First-principles data

Calculations on MgCdZnSe3 (Imm2, #44) with r2SCAN meta-GGA yield a cell parameter a of 4.167 Å, a b-axis length of 4.173 Å and a cell length c of 17.85 Å.

Calculations on Pb substituting for Zr (site 2 of 2) in Zr3SiO (Cmcm) (5.56% Pb) with HISS yield a near-Fermi-level density of states (DOS, window half-width ≈ 0.4 eV) of 0.314 states/eV per atom.